Q: What does PET-OMat-S (machine-learned potential) give for ordered In₀.₅Ga₀.₂₅Al₀.₂₅N in Amm2, No. 38?
A: The formation energy from the elements is -0.4 eV per atom.

Task: estimate the SevenNet-0 (machine-learned potential) result for IrNi₆Ag in P4/mmm, No. 123.
Answer: cell volume per atom 12 Å³ per atom

Task: estimate the mBEEF result for FeTl12 in Im-3.
Answer: net magnetic moment μ 0.2 μB per atom

Task: estimate the PET-OMat-S (machine-learned potential) result for PbGe₃C₂ in P3m1, No. 156.
Answer: K_0 75 GPa

Task: estimate the WC result for BaGa₂GeO₆ in R3, No. 146 (R3-ordered, unlike-pair fraction 33%).
Answer: electron band mass 0.42 m0

Q: What does mTASK give for CuAlSiTe₄ in I4̄, No. 82?
A: The electron band mass is 0.60 m0.

Task: estimate the HISS result for CuMn₂Se₄ in C2/m, No. 12.
Answer: calculated bandgap energy 0.0 eV

Task: estimate the BEEF-vdW result for SrPt₂As in I4̄2d, No. 122 (remark: doubtful: it includes the strain energy of another functional's geometry).
Answer: formation energy from the elements -0.7 eV per atom

Task: estimate the r²SCAN+D3(BJ) result for ordered NiTe₀.₅Se₁.₅ in Pm, No. 6.
Answer: density of states N(E) averaged over approximately E_F ± 0.4 eV 0.463 states/eV per atom

Task: estimate the r²SCAN+D4 result for ordered Sb₁.₅P₃As₀.₅Ga₂ in R3m, No. 160.
Answer: density of states N(E) averaged over approximately E_F ± 0.4 eV 0.300 states/eV per atom

Task: estimate the MACE-MPA-0 (machine-learned potential) result for PrScOS₂ in P4/nmm, No. 129.
Answer: isotropic shear modulus μ (Hill approximation) 40.30 GPa, Young's modulus (Voigt–Reuss–Hill average) 102.7 GPa, single-crystal elastic constant C11 140.8 GPa, single-crystal elastic constant C12 48.76 GPa, single-crystal elastic constant C13 42.68 GPa and single-crystal elastic constant C33 132.0 GPa

Q: What does HISS give for Ca2SnPbAsP in P4mm (+2% biaxial strain in the (001) plane)?
A: The density of states N(E) averaged over approximately E_F ± 0.2 eV is 0.206 states/eV per atom, the strain energy per atom is 8.013 meV/atom and the ⟨σ_∥⟩ (tension positive) is 2.229 GPa.

Task: estimate the r²SCAN+rVV10 result for Co6HfTiNbSi6 in Fmm2.
Answer: density of states N(E) averaged over approximately E_F ± 0.4 eV 0.496 states/eV per atom

Task: estimate the PBEsol+DMFT result for Hf₂Ti₂BiSb in I4mm, No. 107.
Answer: highest long-lived on-site d-electron moment in the paramagnetic (PM) phase 0.268 Bohr magnetons, instantaneous d-shell moment (maximum over sites) 1.676 Bohr magnetons and quasiparticle mass enhancement 1.239

Task: estimate the r²SCAN+D3(BJ) result for C12H16CdN2S8 in C2/m (+1.6% biaxial strain in the (010) plane).
Answer: strain energy per atom 0.550 meV/atom and ⟨σ_∥⟩ (tension positive) 0.415 GPa

Q: What does PET-OMat-S (machine-learned potential) give for Cd2Pb2S2SeTe in Amm2?
A: The lowest ω_opt(Γ) (< 0 if imaginary) is 16.96 cm⁻¹.

Q: What does GGA-PBEsol give for Ca₂Au₂Cd₃ in C2/m, No. 12?
A: The cell volume per atom is 23 Å³ per atom.

Q: What does GGA-PBEsol give for FeBi₂O₆ in Pnnm, No. 58 (20 GPa)?
A: The net magnetic moment μ is 0.1 μB per atom.

Q: What does LDA give for MnAu₂Ag₆ in P1̄, No. 2?
A: The net magnetic moment μ is 0.5 μB per atom.

Task: estimate the GGA-PBEsol result for Ti₃Ta₂NbGe₄ in Amm2, No. 38 (+2% (001) biaxial strain).
Answer: density of states N(E) averaged over approximately E_F ± 0.2 eV 0.371 states/eV per atom, strain energy per atom 11.27 meV/atom and ⟨σ_∥⟩ (tension positive) 5.845 GPa

Q: What does GGA-PBEsol give for InMo in P4/nmm, No. 129 (remark: doubtful)?
A: The mean Fermi speed is 4.876 10⁵ m/s.

Q: What does SevenNet-l3i5 (machine-learned potential) give for Zr₂Pt₃Pd₃ in Pmmm, No. 47 (remark: without LO-TO splitting)?
A: The ω_max(Γ) is 227 cm⁻¹.

Task: estimate the GGA-PBEsol result for BaLaMn₂S₅ in P4/mmm, No. 123 (-1.5% (001) biaxial strain).
Answer: ⟨σ_∥⟩ (tension positive) -2.474 GPa

Task: estimate the PBEsol+U+SOC result for YRhP in I4₁md, No. 109.
Answer: density of states N(E) averaged over approximately E_F ± 0.2 eV 0.491 states/eV per atom

Task: estimate the r²SCAN result for VSe in P6₃/mmc, No. 194 (-1.2% (101̄0) biaxial strain) (remark: not the ground state).
Answer: net magnetic moment μ 1.5 μB per atom

Q: What does TPSS give for P₂O₅ in P6₃/mmc, No. 194?
A: The hole effective mass (harmonic mean over directions) is 1.988 m0.

Task: estimate the r²SCAN50 result for InGa₆P₄As₃ in R3m, No. 160.
Answer: calculated bandgap energy 4.0 eV

Task: estimate the r²SCAN+D3(BJ) result for SnH₃Cl in Cmc2₁, No. 36.
Answer: formation energy from the elements -0.2 eV per atom

Task: estimate the r²SCAN result for ordered Cd₀.₆Zn₀.₄Se₀.₄Te₀.₆ in Imm2, No. 44.
Answer: electron band mass 0.10 m0

Q: What does HLE17 give for Sr₂SnI₆ in R3̄m, No. 166?
A: The electron band mass is 0.60 m0.

Task: estimate the revTPSS result for TiAu3 in Pmmn (remark: doubtful: it includes the strain energy of another functional's geometry).
Answer: formation energy from the elements -0.4 eV per atom

Task: estimate the GGA-PBEsol result for LiSc₄Ru₂ in R3̄m, No. 166.
Answer: K_0 95 GPa